the reaction MoO2Br2* → MoOBr2* + O* on Mo(110) precovered with 8.0 O per nm², 1.12 nm² cell | harmonic transition-state theory on rev-vdW-DF2 (remark: this method missed its lab check on clean surfaces' barriers; the barrier may be far too high, as the path may not begin at the reactant's lowest pose; the saddle has no imaginary mode on a rigid slab; the layer rearranges into a higher form than its reference, and a lower one may exist) | log10 of the reverse rate constant in s⁻¹ at 300 °C, per site at unit coverages: 8.4 | log10 of the reactive sticking probability at 300 °C, assuming no blocking by the layer: 0.0